Simulation summary

At the r²SCAN+U level, FePbCs₂I₅F (space group Cm) shows an energy relative to the most stable decomposition products of 92 meV/atom.